Computed values

Calculations on Na2TaNbO6 in Fm-3m with MACE-MPA-0 (machine-learned potential) (remark: without LO-TO splitting) yield an ω_max(Γ) of 932 cm-1.
Calculations on Rh2O3 in R-3c (+1.6% biaxial strain in the (0001) plane) with PBE (remark: without LO-TO splitting) yield an ω_max(Γ) of 572 cm-1.